When K on Ga's site in wurtzite GaN [P63mc] (charge +1, spin 3/2, about Cs symmetry, nucleus: Ga with 4 N at 1.92 to 1.96 Å, 1.96 Å from the atom with the most spin, mean of 2 alike) is calculated with DD-PBE0 on HSE06 geometries (remark: a state with opposed spins is lower; the ground state is unsure; the isotropic part lacks core polarization), the isotropic ⁶⁹Ga hyperfine coupling a is -26.4 MHz and the axial ⁶⁹Ga hyperfine coupling b (A∥ = a + 2b) is 0.83 MHz.